the gas-phase ion-pair dissociation e⁻ + CHBrI2 → CHBrI⁺ + I⁻ + e⁻ was studied in B2GP-PLYP-D3(BJ)//ωB97X-D3(BJ) (remark: not checked against measurements), where its thermochemical onset at 0 K equals 6.86 eV.